Computed values

We ran RPBE//rev-vdW-DF2 on SiH(CH3)3/Pt(111) (remark: the same calculation in rev-vdW-DF2 missed its lab check) and found that its adsorption energy (negative if bound) is 0.32 eV and its formation energy (against CH4(g), SiH4(g) and H2(g)) is 1.31 eV.
When a gain peak (mostly the Si-H stretch of SiH bonded to Ge and two Si) in the infrared difference spectrum (after less before, reacting groups only, field normal to the surface, 20 cm-1 line width) of the step SiH3CH3(g) → SiH2CH3* + H* (at two bonded surface atoms (bare Ge and bare Ge)) on otherwise H-covered Si(110) (1.3 nm² cell) is calculated with r2SCAN+rVV10 (remark: the product may have lower forms), the harmonic wavenumber is 2149 cm-1.
When Ir impurity in Ta4N5 (space group I4/m, #87) (rich limits set by the pure elements or spontaneous vacancies, ignoring other compounds) is calculated with optB86b-vdW on r2SCAN geometries (remark: not checked against measurements), the equilibrium activation energy of diffusion as an interstitial, from its most stable site (Ta-rich) is 6.92 eV and the equilibrium activation energy of diffusion as an interstitial, from its most stable site (N-rich) is 5.71 eV.
When the reaction Ru(cymene)(chd)* → Ru(cyclo[CH2CHCHCHCHCH])(cymene)* + H* on Ru(0001) precovered with 5.7 CO per nm² (1.59 nm² cell, chd: 1,3-cyclohexadiene, cymene: p-cymene) is calculated with optB88-vdW//rev-vdW-DF2 (remark: the same calculation in rev-vdW-DF2 missed its lab check on clean surfaces' barriers), the activation barrier from the adsorbed reactant is 0.76 eV and the energy of the transition state less that on the clean surface, both relative to the gas is -0.28 eV.
When a Si dangling bond (backed by two Si and one Ge, a centre of the Pb family) near the interface of Si0.5Ge0.5(001)/SiO2 interface with Si0.5Ge0.5 pseudomorphically strained to Si (0.9 Å into the Si0.5Ge0.5 from interface 1, total charge 0, reaction: Si• + HCl → Si-Cl + H) is calculated with HISS (remark: one path at one site in one model; the released atom ends up bonded, not free; the products have a lower arrangement; not checked against measurements), the reaction energy (final less initial state) is -0.29 eV.
We ran HSE06 on r2SCAN geometries on an O atom (bonded to 3 In and 1 Zn; 3.04 Å from the defect) at an O vacancy holding one H (charge -1; as H on metal; the missing O was bonded to 2 In and 2 Zn; nearest metals Zn at 1.9 Å, In at 2.1 Å, Zn at 2.4 Å, In at 2.5 Å and Zn at 2.9 Å) in amorphous In-Zn oxide (In:Zn = 1:2) (remark: such values missed their lab check; a learned potential made the glass; it may ionize in a larger cell; metals trap two of the electrons, and in HSE06 such forms are almost never as stable as charge +1; includes a lasting rearrangement of the glass) and found that its quadrupole coupling C_Q of ¹⁷O is -3.61 MHz.
We ran HSE06 on the complex formed by an arsenic vacancy defect and a beryllium-for-aluminum substitution (Vac(As)–Be(Al)) in cubic aluminium arsenide (in its lowest form at each charge) (remark: it may have changed its form; not checked against measurements) and found that its change in formation energy at -2% biaxial strain in the (001) plane in the most favourable orientation (charge -1, Fermi level at the valence band top) is -484 meV and its change in formation energy at -1% strain under uniaxial stress along [110] in the most favourable orientation (charge -1, Fermi level at the valence band top) is -219 meV.
When Ga at the Mo(110)/TiN(111) coincidence interface with N-terminated TiN (one solute atom per 0.98 nm², matched at 14:13 surface cells, rotated by 0.8°, TiN strained by 0.2% and -2.7%) is calculated with RPBE (remark: the same calculation in r2SCAN missed its lab check; an idealized interface, with no sites tried inside the TiN; the fracture surfaces are metastable), the Rice-Wang change in the work of separation per solute atom (negative if embrittling) (solute on the TiN fracture surface) is -0.98 eV.
When a ferroelectric Pca2_1 Hf0.5Zr0.5O2(001) film sandwiched between Ti-terminated TiN(111) electrodes under short-circuit conditions (8 cation planes thick, ordered alloy, rock-salt TiN strained to fit the film, single domain, polarization counted from cubic fluorite, with Sn in place of all the outermost cations at its top interface, at the bottom electrode) is calculated with r2SCAN+rVV10 (remark: this method missed its lab check; an interface reacted; includes any change in the interface's bonding), the change in the electron barrier on polarization switching (pointing away from the electrode minus toward it) is 0.38 eV and the effective screening length is 0.039 Å.
We ran HISS on the complex formed by a fluorine interstitial and an aluminum-for-silicon substitution (F(i)–Al(Si)) in quartz (silicon(IV) oxide) (space group P3221, #154) (net spin 1 μB at charge +1 and 0 μB at charge 0) (remark: the same atoms are lower as another defect; this method missed its lab check) and found that its transition level above valence band (+1/0) is 0.60 eV and its transition level below conduction band (+1/0) is 8.37 eV.
We ran rev-vdW-DF2 on the decomposition of surface-bound CH3N(CH)CH2 to surface-bound CH3NCH2 and CH on aluminum-terminated Ni2Al3(10-11) (remark: not checked against measurements) and found that its reaction energy (each species adsorbed separately) is -1.40 eV.
When Si substituting for Ti at the Σ5 (210)[001] symmetric tilt grain boundary in rock-salt TiN (one solute atom per 0.80 nm²) is calculated with r2SCAN (remark: not checked against measurements; the solute relaxes over 1 Å off that site), the segregation energy from a substitutional site in bulk TiN (negative if bound) (most stable site) is -0.93 eV.
When an O vacancy holding one H in amorphous In-La oxide (In:La = 5:1) (mean over sites) is calculated with HSE06 (remark: a learned potential made the glass; not checked against measurements; in r2SCAN it would probably ionise first at some sites), the lowest single-hop barrier (charge +1, from H on metal to a hydroxyl) is 1.26 eV and the lowest single-hop barrier (charge +1, H moves among the metals) is 2.28 eV.
We ran r2SCAN on the complex formed by a selenium vacancy defect and an oxygen-for-selenium substitution (Vac(Se)–O(Se)) in 2H-tungsten(IV) selenide (space group P63/mmc, #194) (2H polytype, at the measured lattice, charge -1, Cs but nearly C3v symmetry) and found that its mean distance from O to 3 W neighbours (for the defect's O) is 2.049 Å and its net spin moment is 1 μB.
When an intermediate complex in the ligand exchange Co(CH2CHCH2)(CO)3 + AlH(CH3)2 → CoH(CO)3 + Al(CH2CHCH2)(CH3)2 in the gas phase (singlet, with both the old and the new bonds, off the path) is calculated with ωB97X-D3(BJ) (ωB97X-V for some structures), the entropy at 298 K and 1 bar relative to the separated reactants is -180.2 J/(mol K).
When Ti-site co-substituted α-PbO2-type TiO2 (1 Sr + 2 Ta, 16-f.u. cell) (lowest arrangement found, stress-free, space group P1) is calculated with r2SCAN+rVV10 (remark: not checked against measurements; the α-PbO2-type cell is partly reconstructed; the α-PbO2-type cell's phonons weren't tested), the mean bond length of Ti is 1.939 Å, the effective coordination number of Ti is 5.4, the mean bond length of Sr is 2.368 Å, the effective coordination number of Sr is 6.4, the mean bond length of Ta is 1.993 Å and the effective coordination number of Ta is 5.9.
When octafluorocyclobutane adsorbed on fluorinated monoclinic ZrO2(-111), with 18.0 F per nm² (coverage 0.75 per nm², intact) is calculated with r2SCAN+rVV10 (remark: the surface is metastable, as it has a lower form), the shortest bond from adsorbate F to surface Zr is 2.82 Å and the largest change in C-F bond length on adsorption is 0.026 Å.
We ran r2SCAN+rVV10 on r2SCAN geometries on Rh_i in amorphous SnO2 (charge +3, Fermi level at mid-gap, mean over cells' lowest sites) (remark: not checked against measurements; a learned potential made the glass; charge or spin leaves the guest in some cells) and found that its solution energy (against bulk Rh) is -1.91 eV and its solution energy (against a free Rh atom) is -7.70 eV.
We ran r2SCAN on the complex formed by silicon on the hafnium site and a nitrogen-for-oxygen substitution (Si(Hf)–N(O)) in zircon-type hafnium(IV) silicate (charge +1) and found that its Bader charge of Si (one atom 1.4 Å from the defect's centre) is 3.19 e, its Bader charge of O (one atom 2.0 Å from the defect's centre) is -1.07 e, its Bader charge of O (one atom 2.1 Å from the defect's centre) is -1.56 e, its Bader charge of Si (one atom 2.2 Å from the defect's centre) is 3.14 e, its Bader charge of O (mean over 2 atoms 2.3 Å from the defect's centre) is -1.57 e and its Bader charge of O (one atom 2.8 Å from the defect's centre, the lower in value of 2 sorts there) is -1.58 e.
When an O atom (neighbours Ga at 1.83 Å (which has 4 O), Zn at 1.94 Å (4 O), Zn at 2.01 Å (5 O); 1.5 Å from the defect) at an O vacancy (charge +2; the missing O was bonded to 4 Zn; nearest metals Zn at 1.8 Å, Zn at 2.1 Å, Zn at 2.4 Å, Zn at 2.5 Å and Ga at 3.0 Å) in Ga-Zn-O in the amorphous phase (Ga:Zn at. ratio 1:1) is calculated with LAK ΔSCF on r2SCAN geometries (remark: not checked against measurements; a learned potential made the glass; without the cell's charged background, about 0.2 eV higher per unit of positive charge), the core-level O 1s binding-energy shift (relative to its element's mean in the defect-free film) is -0.13 eV.
We ran rev-vdW-DF2 on CH2* on Si-terminated RhSi(011) (MnP prototype, b < a < c) at a preadsorbed Si coverage of 12.6 nm⁻² (1.58 nm² cell) (remark: the search may have missed a lower arrangement of the layer) and found that its net Bader charge on the adsorbate is -1.24 e, its work function change on adsorption is -0.17 eV and its highest harmonic wavenumber of the adsorbate is 2991 cm-1.
We ran LAK on r2SCAN geometries on an O atom (bonded to 4 In; 3.51 Å from the defect) at an O vacancy (charge +2; the missing O was bonded to 3 In and 1 Zn; nearest metals In at 2.0 Å, Zn at 2.2 Å, In at 2.2 Å, In at 2.9 Å and Zn at 3.1 Å) in a-In–Ga–Zn–O with cation ratio In:Ga:Zn = 10:1:1 (remark: such values missed their lab check; a learned potential made the glass; includes a lasting rearrangement of the glass) and found that its quadrupole coupling C_Q of ¹⁷O is 2.31 MHz.
We ran HSE06 on an In vacancy near the interface of HfO2 on In-terminated InAs(001) (0.2 Å into the InAs from interface 2, the lower cation-terminated (001) face of InAs against HfO2, at a site bonded to 2 As + 3 O) (remark: one site in one model; one charge is only metastable; includes a wider rearrangement of the stack; the carrier is trapped on other atoms nearby; the defect moves or rebonds away from this site; not converged with the cell's size; this method missed its lab check; includes rebonding) and found that its vertical level above valence band of InAs (charge 0 to +1) is 0.28 eV, its relaxation energy after the vertical transition (charge 0 to +1) is 1.10 eV and its mass-weighted displacement ΔQ between the charge states (+1/0) is 18.1 amu^½ Å.
When an O atom (bonded to 3 In at 2.08 to 2.26 Å) in amorphous In-Ga-Zn oxide (In:Ga:Zn = 3:2:1) (defect-free, quenched sample 7) is calculated with r2SCAN with semicore states (remark: such values missed their lab check; a learned potential made the glass), the quadrupole coupling C_Q of ¹⁷O is 5.64 MHz.
We ran r2SCAN on W_i in amorphous LaAlO3 (charge +6, Fermi level at mid-gap, mean over cells' lowest sites) (remark: not checked against measurements; a learned potential made the glass) and found that its solution energy (against bulk W) is 2.11 eV and its solution energy (against a free W atom) is -5.82 eV.
We ran r2SCAN on amorphous indium zinc oxide (In:Zn = 5:1 in atomic ratio) with interstitial oxygen (at a site where it rests at charge 0 as a peroxide ion, with O bonded to In at 2.12 Å, In at 2.19 Å, and O bonded to In at 2.18 Å, In at 2.42 Å) (remark: a learned potential made the glass; not checked against measurements, and a related check on crystals missed; a single hole may be bound too weakly; one site in one model) and found that its effective correlation energy U is -0.62 eV.
When BP:Sn (F-43m, [Sn] = 1.3×10²¹ cm⁻³, 3.12% of the B sublattice) (periodic array of neutral dopants, at the undoped r2SCAN lattice, no spin-orbit coupling) is calculated with TASK on r2SCAN geometries (remark: the same calculation in HSE06 missed its lab check), the theoretical change in the band gap (undoped host with as many electrons in jellium) is -0.019 eV, the optical effective mass (undoped host with as many electrons in jellium) is 0.386 m_e and the unscreened plasma energy (undoped host with as many electrons in jellium) is 2.19 eV.
We ran PBEsol ΔSCF on r2SCAN+rVV10 geometries on a C atom (in C4H10AlO; bonded to 3 H and C; one of 2 alike) of the adsorbed product of the step O-H* + AlMe2(OiPr) → O-AlMe(OiPr)* + CH4 on hydroxylated anatase TiO2(001), with 4.7 terminal OH per nm² (coverage 0.78 per nm²) (remark: its lab check passed, but had no case like this; the real surface's full reconstruction is left out; the product may have lower forms) and found that its core-level C 1s binding energy (from the vacuum level of the adsorbate-free surface, calibrated to one measured line) is 289.93 eV.
We ran HSE06 on the complex formed by a tin-for-hafnium substitution and a tin-for-hafnium substitution (Sn(Hf)–Sn(Hf)) in m-hafnium(IV) oxide (charge -1, spin 1/2, about C1 symmetry, nucleus: O with 3 Hf at 2.12 to 2.20 Å and 1 Sn at 2.36 Å, 2.36 Å from the atom with the most spin) (remark: this charge is never the stable one) and found that its isotropic ¹⁷O hyperfine coupling a is -57.0 MHz, its axial ¹⁷O hyperfine coupling b (A∥ = a + 2b) is -8.80 MHz, its net spin on the atom (in its Voronoi cell) is 0.070 electrons, its net s spin on the atom (in its PAW sphere) is 0.006 electrons and its net p spin on the atom (in its PAW sphere) is 0.042 electrons.
We ran RPBE on r2SCAN+rVV10 geometries on a ferroelectric Pca2_1 Hf0.5Zr0.5O2(001) film sandwiched between O-terminated IrO2(100) electrodes under short-circuit conditions (8 cation planes thick, ordered alloy, rutile IrO2 strained to fit the film, abrupt single-domain model, polarization counted from cubic fluorite, with 1/2 O added for each outermost cation at its top interface, polarized toward the top interface) (remark: not checked against measurements; an electrode reconstructed; the reference film became distorted at an interface) and found that its shift of the top interface's electron barrier from the stoichiometric interface's is 2.48 eV.
When an O atom (neighbours Ga at 1.80 Å (which has 4 O), Ga at 1.94 Å (4 O), In at 2.11 Å (5 O)) in a-InGaZnO4 (cooling rate 270 K/ps) (defect-free, quenched sample 6, rearranged to a lower form, 1 eV broadening, energy scale calibrated to ZnO's measured peak) is calculated with r2SCAN with a full core hole (remark: such values missed their lab check; a learned potential made the glass), the onset of the O K-edge absorption (where the cross-section reaches 0.25 Mb) is 532.30 eV, the centroid of the O K-edge absorption (over 528 to 548 eV) is 538.78 eV, the peak energy of the O K-edge absorption (1st of 3 peaks) is 535.2 eV, the peak energy of the O K-edge absorption (2nd of 3 peaks) is 539.3 eV and the peak energy of the O K-edge absorption (3rd of 3 peaks) is 544.9 eV.
When an O atom (of a hydroxyl; neighbours Zn at 1.94 Å (which has 5 O), In at 2.13 Å (4 O); H at 0.977 Å; 0.98 Å from the defect) at interstitial H (charge -1; as a hydroxyl; nearest metals Zn at 2.3 Å, Zn at 2.4 Å, Ga at 2.6 Å, In at 2.6 Å and In at 3.0 Å) in a-In–Ga–Zn–O with cation ratio In:Ga:Zn = 1:3:2 is calculated with r2SCAN (remark: not checked against measurements; a learned potential made the glass; metals trap two of the electrons, and in HSE06 such forms are almost never as stable as charge +1; without the cell's charged background, about 0.2 eV higher per unit of positive charge; with the core hole its sign may differ), the initial-state O 1s binding-energy shift (relative to its element's mean in the defect-free film) is -0.16 eV and the initial-state O 1s binding-energy shift (relative to the same atom without the defect) is 0.83 eV.